compound; case; method; remark; result
CHCHCH* → C2H2* + CH* on Al-terminated Ni2Al3(10-11); -; r²SCAN+rVV10//rev-vdW-DF2; "the same calculation in rev-vdW-DF2 missed its lab check; a much lower path may exist"; activation barrier relative to the adsorbed reactant 1.53 eV
tungsten substituting for zinc together with added hydrogen near the amorphous Al2O3/amorphous InGaZn4O7 interface; 2.7 Å into the amorphous InGaZn4O7 from interface 1; HISS; "one site in one model; not checked against measurements"; energy released on binding a free H atom, with the defect in charge state +4 both before and after 0.65 eV
(001)-oriented polar orthorhombic Hf0.5Zr0.5O2 (space group Pca2_1) between short-circuited oxygen-terminated RuO2(100) electrodes; 8 cation planes thick, ordered alloy, rutile RuO2 strained to fit the film, abrupt single-domain model, polarization counted from cubic fluorite, with 1/2 O added for each outermost cation at its top interface, at the top electrode; TASK on r²SCAN+rVV10 geometries; "the same calculation in r2SCAN+rVV10 missed its lab check; sensitive to spin; includes any change in the interface's bonding"; electron barrier change ΔΦn upon polarization switching (away from the electrode minus toward it) 0.02 eV
clean TiN(100) slab; "O atom (bonded to C and Si, and to Ti of the surface; O-C 1.42 Å, O-Si 1.78 Å, O-surface Ti 2.10 Å; one of 2 alike) of intact adsorbed Si(OEt)4, coverage 0.86 per nm²"; r²SCAN on r²SCAN+rVV10 geometries; the hole is probably overscreened in this small cell; "net Bader charge of the core-ionized oxygen atom, core-hole charge included -0.81 e; Bader electron gain ΔN of the adsorbate in response to core ionization (overestimates the transferred charge) 0.43"
single Pb atom adsorbed on Si(111) with a monolayer of H (one atop each top-layer Si atom); -; DFT (PBEsol); "the same calculation in r2SCAN+rVV10 missed its lab check on metal adatoms; it has partly or wholly broken a bond of the surface"; adsorption energy relative to the free atom (negative = bound) -1.520 eV
antipolar o-HfO2 (001) film (Pbca, freestanding, 4 cation layers thick); indexed on a 10.0 × 5.2 × 5.0 Å cell, bare; r²SCAN on r²SCAN+rVV10 geometries; "not checked against measurements; it may have no barrier to the lower form; only metastable"; "E_surf (mean of both faces) 1.92 J m-2; relative energy ΔE referenced to monoclinic P21/c bulk 823.4 meV per cation; size of the vacuum-level shift from one face to the other 0.00 eV"
W(110)/amorphous Al2O3/W(110) with an excess of 6.2 O atoms nm⁻²; "added F atom (bonded to 1 Al at 1.81 Å and 1 W at 2.06 Å with an angle of 126°; 1.8 Å into the amorphous Al2O3 from the electrode's outer plane) at F on O's site (1.8 Å into the amorphous Al2O3 from the electrode's outer plane) in a stack"; PBEsol ΔSCF on r²SCAN geometries; "atoms' shifts narrowly missed their lab check; one small model of the interface; the stack has a lower, rebuilt form; includes a wider rearrangement of the stack; atoms move off their sites; the oxide's binding energies are probably too high"; F 1s XPS peak position in binding energy (EF = 0, calibrated to one measured peak) 685.66 eV
w-AlN:Y with Y at 8.33% of cation sites; (0001) film at -3% biaxial strain, one quasi-random Al44Y4N48 cell, uniform polarization reversal through the layered hexagonal structure; DFT (LDA); not checked against measurements; "polarization switching barrier 626.7 meV per formula unit; energy difference between the reversed and initial states at fixed dopant positions 0.7 meV per formula unit"
interstitial hydrogen in amorphous indium silicon oxide (In:Si = 5:1); Fermi level at the conduction band minimum, against ½H2; HSE06 (relaxed in HSE06); "a learned potential made the glass; not checked against measurements; some of its traps are shallow in r2SCAN, and may ionise in a larger cell"; formation energy spread (1σ) over sites at charge -1 0.44 eV
hydroxyl-covered (0001) face of alpha-Al2O3 with 15.3 bridged OH groups/nm²; "band of the O-H stretch of weakly hydrogen-bonded OH bonded to two Al (mixed with the O-H stretch of hydrogen-bonded OH bonded to two Al; one mode per cell) at the reacting site after the step O-H* + SiH2Cl2 → O-SiH2Cl* + HCl, 1.4 nm² cell"; rev-vdW-DF2; "not checked against measurements; the product may have lower forms"; surface-normal component of the infrared intensity per cell 80 km/mol
interstitial O atom near the interface of a SiO2 layer on Si(001); 7.0 Å into the Si from interface 1, bonded to 2 Si at charge 0, Fermi level at the VBM of Si, against O2 molecules; hybrid DFT (HSE06); "one site in one model; not checked against measurements"; defect formation energy in charge state 0 -2.70 eV
indium gallium oxide (amorphous, 1 In per 2 Ga); "O atom (bonded to 1 In and 2 Ga; 2.37 Å from the defect) at interstitial H (charge +1; as a hydroxyl; nearest metals Ga at 2.5 Å, Ga at 2.7 Å, Ga at 2.7 Å, In at 2.7 Å and Ga at 3.3 Å)"; LAK on r²SCAN geometries; "such values missed their lab check; a learned potential made the glass"; ¹⁷O quadrupolar coupling constant C_Q 5.24 MHz